r²SCAN predicts that tetragonal AgBi₂RbSn (I4/mmm, no. 139) has a heat of formation of -0.1 eV/atom.
r²SCAN predicts that tetragonal Al₉Co₂Fe₈Si (P4/m, no. 83) has a heat of formation of -0.3 eV/atom.
r²SCAN gives monoclinic B₄Ga₂LaNb₃ (C2/c, no. 15) a heat of formation of -0.8 eV/atom.
r²SCAN gives monoclinic CoMnNaRbSe₃ (C2/m, no. 12) a heat of formation of -0.9 eV/atom.